Computed values

With PBEsol on HSE06 geometries, we obtain for N on O's site next to N on O's site in MgO (Fm-3m) (charge +1, spin 1/2, about D2h symmetry, nucleus: O with 6 Mg at 1.95 to 2.14 Å, 3.16 Å from the atom with the most spin, mean of 4 alike) (remark: this charge is never the stable one) a Fermi contact hyperfine coupling a_iso of ¹⁷O of 0.70 MHz, an anisotropic ¹⁷O hyperfine coupling constant b (A∥ = a + 2b) of -0.13 MHz, an e²qQ/h for ¹⁷O of 0.57 MHz and a spin density integrated over the atom's Voronoi cell of -0.001 electrons.
With rev-vdW-DF2, we obtain for the band of the antisymmetric stretch of H bonded to two B (one mode per cell) at the reacting site after the step N-H* + B2H6 → N-B2H5* + H2 on β-Si3N4(0001) surface terminated with 6.0 NH2 and 6.0 NH per nm² (1.5 nm² supercell) (remark: such values missed their lab check in r2SCAN+rVV10; the product may have lower forms) a harmonic vibrational frequency of 1663 cm^-1.
Calculations on the band of the symmetric W-F stretch of F bonded to Mo and W (one mode per cell) at the reacting site before the step WF4* → WF3* + F* (earlier: WF6 dissociates at its bond to F, then the fragment gives F to the face) on clean Mo(110) surface (1.1 nm² supercell) with r2SCAN+rVV10 (remark: not checked against measurements) yield a surface-normal component of the infrared intensity per cell of 11 km/mol.
With r2SCAN with HSE06 band edges, we obtain for K on the Al site (KAl) in YAG (YAG) (at the 16a Wyckoff position, CN = 6 (O), d_avg = 1.92 Å, growth conditions most favourable for incorporation, Δμ(K) = -2.2 eV, Δμ(Al) = -6.85 eV, zero = pure element) (remark: a lower state may be missing; not converged with the cell's size; not checked against measurements) an E_form at the VBM (q = -2) of 10.05 eV and a formation energy (E_F = E_g/2) of 3.79 eV.
With r2SCAN ΔSCF on r2SCAN+rVV10 geometries, we obtain for a surface Hf atom (bonded to 4 O and 2 F, and to O of the adsorbate; 1.1 Å below the adsorbate-free surface's top heavy atom) beside intact adsorbed O3 on monoclinic HfO2(001) after fluorination, with 7.6 F atoms/nm² in bridge sites (at a coverage of 0.95/nm²) (remark: its lab check passed, but had no case like this; one of several forms of this termination; the surface is metastable, as it has a lower form; its calibration, in a metal, may not carry over; less sure for a transition metal in a compound) a BE(Hf 4f7/2) relative to E_vac of the surface prior to adsorption (single-line experimental calibration) of 22.73 eV.
Calculations on Re segregated at the Σ3 (111)[1-10] symmetric tilt grain boundary in fcc Cu (1 solute atom per 0.66 nm²) with DFT (r2SCAN) (remark: not checked against measurements) yield a segregation energy to the free surface, referenced to a substitutional solute in bulk Cu, most favourable site on either fracture surface (negative favours segregation) of 0.09 eV.
With hybrid DFT (HSE06), we obtain for indium on the hafnium site near the interface of a-HfO2 on a-InGa3Zn2O8 (layer: amorphous HfO2, distance from interface 2: 0.6 Å, bonded atoms: 6 O) (remark: one site in one model; includes a wider rearrangement of the stack; involves a charge at which the stack's own anions bond to each other; not converged with the cell's size; this method missed its lab check; includes rebonding) a configuration coordinate displacement ΔQ for the +1/-1 transition of 23.7 amu^½ Å.
With PBEsol on HSE06 geometries, we obtain for Pd on the Al site (PdAl) in wurtzite aluminum nitride (charge +2, spin 1/2, about Cs symmetry, nucleus: Al with 4 N at 1.86 to 1.94 Å, 3.14 Å from the atom with the most spin, mean of 4 alike) an e²qQ/h of ²⁷Al of 7.19 MHz and a spin density integrated over the atom's Voronoi cell of 0.001 electrons.
Calculations on N on O's site next to N on O's site in rhombohedral LaAlO3 (R-3c) (charge 0, atom: N with 1 N at 1.67 Å, 2 Al at 1.89 to 2.10 Å and 4 La at 2.50 to 2.99 Å, part of the defect) with DFT (r2SCAN) yield a ground-state Bader charge of N of -1.43 e.
Calculations on the first transition state in the aqueous cleavage of the Si-O bond of SiF3-OSi(OH)3 (a cluster model of SiO2) by water (6 further explicit waters, in pure water, associative path; at this point: Si-O forms) with B3LYP-D4/C-PCM yield a d(Si–O) for the bond to the leaving group of 1.589 Å, an imaginary frequency magnitude of 130 cm^-1, a length of the forming Si–O bond of 2.274 Å and an angle of the bond being formed to the leaving-group bond of 83 degrees.
With r2SCAN+rVV10 on r2SCAN geometries, we obtain for one impact of a neutral 25 eV Ar atom on WSe2 monolayer (incidence along the surface normal, lateral distance 1.12 Å to an Se at the top and 1.16 Å to a W 1.7 Å below the top, slab temperature 0 K, at peak projectile force) (remark: not checked against measurements; one trajectory, not a mean) a potential energy U, with U = 0 for the slab at rest and the projectile infinitely far away of 12.02 eV.
With HISS, we obtain for a Ga vacancy near the interface of pseudomorphic Al0.5Ga0.5N on GaN(0001) (6.2 Å into the GaN from interface 1, the Ga face, (0001), of GaN against Al0.5Ga0.5N, at a site bonded to 4 N) (remark: one site in one model; the same calculation in HSE06 missed its lab check) an effective U for charge state -1 of 0.47 eV and an effective U for charge state -2 of 0.43 eV.
Calculations on one Ar atom on free-standing monolayer 1H-WS2 with a vacancy of one W and three of its S neighbours (cut from the upper face) with transition-state theory on RPBE-D3(0) on r2SCAN+rVV10 geometries (remark: not checked against measurements; the defect has reconstructed, with an atom moved to another site; rough, by a factor of ten or more; no tunnelling) yield a log10 of the through-sheet barrier-crossing rate (s⁻¹ per pore, from the gas phase at 1 bar, 25 °C) of -64.8 and a log10 of the through-sheet barrier-crossing rate (s⁻¹ per pore, from the gas phase at 1 bar, 400 °C) of -25.3.
With DFT (r2SCAN), we obtain for Nb_Si at the perfect screw dislocation in silicon (Fd-3m, #227) (Burgers vector 1/2⟨110⟩, line along ⟨110⟩, core structure: glide set, reconstructed with a double period, one defect per 15.4 Å of line) (remark: this method missed its lab check) an E_b to the dislocation (E_b > 0 attractive), E_F − E_VBM = 0.21 eV of 1.72 eV and an E_b to the dislocation (E_b > 0 attractive), E_F − E_VBM = 0.57 eV of 1.54 eV.
Calculations on the surface reaction C6H6* → CHCHCHCHCHCH* over Ir(100) with optB88-vdW//rev-vdW-DF2 (remark: not checked against measurements) yield a reaction energy with each species adsorbed separately of 0.31 eV.
Calculations on the post-reaction complex of the gas-phase protolysis Al(CH3)2Cl + HBr → Al(CH3)2Br + HCl (singlet state) with r2SCAN-D4//ωB97X-D3(BJ) (remark: not checked against measurements) yield an enthalpy at 298 K with respect to the infinitely separated reactants of -27.6 kJ mol⁻¹.
With harmonic transition-state theory on r2SCAN+rVV10//rev-vdW-DF2, we obtain for the reaction Zr(CH3O)(MeCp)2(CH3)* → Zr(CH3O)(MeCp)(CH3)* + (MeCp)* on Si-terminated ZrSi2(021) (axes c < a < b) (remark: the same calculation in rev-vdW-DF2 missed its lab check on barriers; the saddle is mainly another motion than the bond's breaking) a log10(k_1/s⁻¹), forward step, T = 200 °C of -8.0, a log10(k_1/s⁻¹), forward step, T = 300 °C of -4.6, a log10(k_1/s⁻¹), forward step, T = 400 °C of -2.2, a lg(k_rev/s⁻¹) at 300 °C, site-normalised, unit coverages of -10.2 and a log10 of the fraction of gas-phase collisions with the surface that lead to reaction at 300 °C of -10.4.
With DFT-PBEsol, we obtain for the band of the O-H stretch of hydrogen-bonded OH bonded to In and Zn (one mode per cell) at the reacting site before the step O-H* + O-SiH2(NHtBu)* → (O)2SiH2* + tBuNH2 (earlier: SiH2(NHtBu)2 binds at O-H and loses NHtBu as tBuNH2) on InGaZnO4 (amorphous, surface OH: 6.9 nm⁻²) (1.2 nm² supercell) (remark: such values missed their lab check in r2SCAN+rVV10; one small patch, and a learned potential made the glass) a harmonic vibrational frequency of 3433 cm^-1.
Calculations on the step Rh(1,5-COD)(Cp)* + O* ⟶ Rh(cyclo[CH2CH2CHCHCH2CHCHCH])(Cp)* + OH* on the (100) surface of Rh (cod: 1,5-cyclooctadiene) with harmonic transition-state theory on rev-vdW-DF2 (remark: this method missed its lab check on barriers; a lower path, on which other bonds change too, may exist) yield a log₁₀(k_1/s⁻¹), forward step, per site with θ = 1 for each adsorbed reactant, T = 200 °C of -2.3, a log₁₀(k_1/s⁻¹), forward step, per site with θ = 1 for each adsorbed reactant, T = 300 °C of 0.3 and a log₁₀(k_1/s⁻¹), forward step, per site with θ = 1 for each adsorbed reactant, T = 400 °C of 2.2.
With r2SCAN on r2SCAN+rVV10 geometries, we obtain for the adsorbed product of the step Sn(NMe2)4 → Sn(NMe2)3* + NMe2* on bare wurtzite ZnO(10-10) (coverage 0.75 per nm²) (remark: the product may have lower forms) an adsorbate-induced vacuum level shift relative to the adsorbate-free surface of -1.11 eV.
Calculations on Ge segregant at the O-terminated Rh(111)/SiO2(0001) coincidence interface (SiO2 as α-quartz) (solute in place of Rh, 1.1 Å away from the interface plane, areal density one solute per 0.81 nm², 13:4 cell matching, rotation angle 13.9°, SiO2 in-plane strains of -1.5% and -1.5%) with DFT (r2SCAN) (remark: not checked against measurements; an idealized interface, with no sites tried inside the SiO2; may depend strongly on the coverage) yield a segregation energy ΔE_seg from a bulk Rh substitutional site (negative if bound) of -0.38 eV.
Calculations on Ni on the B site (NiB) in zinc-blende boron nitride (charge 0, spin 3/2, about Td symmetry, nucleus: Ni with 4 N at 1.79 Å, part of the defect and with the most spin) with hybrid DFT (HSE06) yield a spin density integrated over the atom's Voronoi cell of 1.835 electrons, a s-orbital spin population in the atom's PAW sphere of -0.001 electrons, a site-projected net spin of p character (PAW sphere) of 0.120 electrons and a d-orbital spin population in the atom's PAW sphere of 1.623 electrons.
Calculations on O atoms dispersed at random in the lattice interstices of Al1 Mo3 (Pm-3n, #223) (c = 12.0/100 per lattice site, no phonons, direction-averaged) with PBEsol + Kubo-Greenwood (remark: not checked against measurements) yield a residual electrical resistivity of 135 μΩ·cm and a residual electrical resistivity normalized by defect concentration of 11 μΩ cm per % of sites.
With r2SCAN+rVV10, we obtain for Ca/Sn co-substituted wurtzite GaN with cation-site fractions of 4.17% Ca and 4.17% Sn (cell and ions relaxed to zero stress, one Ga44Ca2Sn2N48 SQS cell, single ferroelectric domain) (remark: not checked against measurements) an e33 of 0.88 C/m², an e31 of -0.46 C/m², an e15 of -0.33 C/m² and an e31,f of -0.71 C/m².
Calculations on the N–N complex (N_{i}–N_{C}) in 4H-silicon carbide (at the h site of C, total magnetic moment 1 μ_B for q = +1 and 0 μ_B for q = 0, metastable configuration for q = +1) with DD-r2SCAN (remark: such barriers missed their lab check, and real ones can be far lower) yield a classical hole capture barrier at charge 0 from the configuration coordinate diagram of 0.01 eV and an E_b (Marcus), hole capture, q = 0 of 0.01 eV.
With PBEsol + harmonic transition-state theory on rescaled r2SCAN geometries and vibrations, we obtain for Cl migration by the interstitial mechanism in Ni3Si (Pm-3m) (under 1 bar each of HCl and H2, as if the solution stayed dilute and no compound formed) (remark: not checked against measurements; the small cell strains the interstitial, raising its energy; the small cell strains the saddle, raising its energy; reaching this path from the most stable site may cost more) a log₁₀[Φ/(atoms m⁻¹ s⁻¹)] at 100 °C of -81.1, a log₁₀[Φ/(atoms m⁻¹ s⁻¹)] at 400 °C of -37.3 and a log₁₀[Φ/(atoms m⁻¹ s⁻¹)] at 800 °C of -16.9.
Calculations on aluminum on the silicon site near the interface of SiO2 on polar-face Al0.25Ga0.75N (1.9 Å into amorphous SiO2 from interface 2 (N face, (000-1), of Al0.25Ga0.75N), site bonded to 1 N + 3 O) with TASK (remark: one site in one model; shallow levels aren't counted; includes a wider rearrangement of the stack) yield a stable charge state q at E_F = E_V (Al0.25Ga0.75N) of 1 e and an equilibrium charge state with E_F at the conduction band edge of Al0.25Ga0.75N of -1 e.
Calculations on the Ga–Ca complex (Ga_{i}–Ca_{Ga}) in wurtzite gallium nitride (lowest-energy configuration for each charge state) with DD-r2SCAN (remark: not checked against measurements) yield a (0/2+) charge transition level above the VBM of 3.34 eV, a rate of change with pressure of E_T − E_V for the (+2/0) level of 26 meV/GPa and a pressure coefficient of E_C − ε(+2/0) of 11 meV/GPa.
Calculations on an N atom (bonded to 1 Al at 1.89 Å and 3 Ga at 1.95 to 1.97 Å; 3.9 Å from the defect's centre; 6.1 Å into the Al0.25Ga0.75N from the interface at the N face (000-1) of Al0.25Ga0.75N) at interstitial H (charge -1; 4.8 Å into the Al0.25Ga0.75N from the interface at the N face (000-1) of Al0.25Ga0.75N) in a stack of Al2O3 layer on the (0001) surface of Al0.25Ga0.75N with hybrid DFT (HSE06) (remark: one small model of the interface; the glass has partly ordered) yield a net charge on N from ground-state IAO population analysis of -0.91 e.
With ωB97X-D3(BJ), we obtain for the gas-phase ligand exchange Mo((CH3)3CN)2(N(CH3)2)2 + AlH3 → MoH((CH3)3CN)2(N(CH3)2) + AlH2(N(CH3)2) a Mo–N interatomic distance for the bond that reacts in the first reactant of 1.96 Å, a Mayer bond index for the Mo-N bond that reacts in the first reactant of 0.81, a Hirshfeld charge of Mo in the first reactant of 0.76 e, an Al–H bond length (reacting bond, second reactant) of 1.59 Å, a Mayer bond order of the second reactant's reacting aluminum–hydrogen bond of 0.95 and a net atomic charge of Al in the second reactant from Hirshfeld analysis of 0.49 e.
Calculations on an isolated Pt adatom on single-layer WS2 with DFT-PBEsol (remark: the same calculation in r2SCAN+rVV10 missed its lab check on metal adatoms) yield an E_ad, free-atom reference (negative for exothermic adsorption) of -3.328 eV.
Calculations on the Mg–vacancy pair (VC–MgC) in cubic diamond (carbon) (charge -3, spin 1/2, about Ci symmetry, nucleus: C with 4 C at 1.53 to 1.55 Å, 2.43 Å from the atom with the most spin, mean of 2 alike) with DD-PBE0 on HSE06 geometries yield an A_iso(¹³C) of 11.0 MHz, an axial component b of the carbon-13 hyperfine tensor (A∥ = a + 2b) of 1.70 MHz and a spin density integrated over the atom's Voronoi cell of 0.012 electrons.